Calculated properties

perovskite (CaTiO3)_8 containing 1 Ca-site Na and 1 Ti-site Nb, one quasi-random cell, stress-free by r²SCAN+rVV10 (remark: not checked against measurements; the perovskite cell's tilts and polarity may come from its cation order) -> energy with respect to 0.875 CaTiO3 + 0.125 NaNbO3 in their perovskite phases 24.1 meV per formula unit